According to LDA, Sc3MnAl3Si2 (P-62m) (remark: not the ground state) has a magnetization M of 0.14 μB per atom.

At the r²SCAN+D3(BJ) level, Hf2VS6 (R-3) shows a magnetization M of 0.11 μB per atom.

At the HSEsol level, a EuRh2Ge2(100) slab (I4/mmm) (6.2 Å slab) shows a magnetization M of 1.37 μB per atom.

At the HSE06 level, a slab cut parallel to the (10-10) plane of LiTl2TiCl6 (around 12 Å in thickness, indices relative to the ordered structure's axes) shows a magnetization M of 0.10 μB per atom.

According to HSE12s, the (0001) surface of CoPd (R-3m) (8.4 Å film) (remark: doubtful: the cells may be in different spin or electronic states, so their differences needn't come from the stated change) has a magnetization M of 1.20 μB per atom.

At the r²SCAN+rVV10 level, Ca3CrN3 (Cmcm) shows a magnetization M of 0.14 μB per atom.

At the r²SCAN level, a Sr2CeIrO6(010) slab (P21/c) (8.8 Å slab) shows a magnetization M of 0.10 μB per atom.

At the r²SCAN level, Mn2Fe4Ni (Imm2) shows a magnetization M of 2.74 μB per atom.

According to HSE12, a MnAl2Ge(001) slab (Cmcm) (7.9 Å slab) has a magnetization M of 0.71 μB per atom.

According to r²SCAN+D3(BJ), Ce2GeCl2 (P-3m1) (remark: doubtful: the cell isn't fully relaxed) has a magnetization M of 0.40 μB per atom.

According to PBEsol+D3(BJ)+U, TmHg (Pm-3m) has a magnetization M of 0.69 μB per atom.

According to PBEsol, vanadium(III) oxyfluoride (P41212) has a magnetization M of 0.67 μB per atom.

According to HSE06, NiPSe3 (C2/m) (remark: not the ground state) has a magnetization M of 0.40 μB per atom.

At the BLYP level, a slab cut parallel to the (110) plane of Mg2Sc2MnS6 (around 10 Å in thickness, indices relative to the ordered structure's axes) shows a magnetization M of 0.45 μB per atom.

At the HSE06 level, an IrNi4(100) slab (I4/m) (8.4 Å slab) shows a magnetization M of 0.95 μB per atom.

According to PBEsol, a Hf2Mn3Ge(10-10) slab (P63/mmc) (8.5 Å slab) has a magnetization M of 0.50 μB per atom.

At the vdW-DF2 level, a Pb2RuBiO6(001) slab (P21/c) (16.6 Å slab) (remark: not the ground state) shows a magnetization M of 0.29 μB per atom.

At the HSE06 level, MnFeCo3Ni2Pd (P-1) shows a magnetization M of 1.87 μB per atom.

At the HISS level, a BaCoTe2O8(100) slab (C2/m) (8.5 Å slab) shows a magnetization M of 0.25 μB per atom.

According to r²SCAN+rVV10, Co4Cu (I4/m) has a magnetization M of 1.48 μB per atom.

According to HSE06, PuIn (P4/mmm) has a magnetization M of 2.84 μB per atom.

At the LDA level, an orthorhombic dicobalt silicide(110) slab (8.8 Å slab) shows a magnetization M of 0.38 μB per atom.

According to PBEsol+SOC, a Li3SmBi2(10-10) slab (P-3m1) (8.1 Å slab) has a magnetization M of 0.91 μB per atom.

At the r²SCAN level, the (110) surface of Mg2TiAu3 (P4/mmm) (4.5 Å film) shows a magnetization M of 0.34 μB per atom.